Au1 In1 Pd2 (Fm-3m, No. 225), under 5 GPa pressure by LDA -> average volume per atom 15.5 Å^3/atom